Calculations on a surface Mo atom (bonded to H and 10 Mo, and to B of the adsorbate; 0.1 Å above the adsorbate-free surface's top heavy atom; one of 3 alike) beside the adsorbed product of the step BH3 → BH2* + H* on pristine Mo(110) (coverage 0.89 per nm²) with RPBE ΔSCF on r2SCAN+rVV10 geometries (remark: its lab check passed, but had no case like this; the product may have lower forms) yield a Mo 3d5/2 core-level binding energy relative to E<sub>F</sub> (calibrated against one experimental peak) of 227.82 eV and a Mo 3d5/2 core-level shift with respect to the substrate line of -0.07 eV.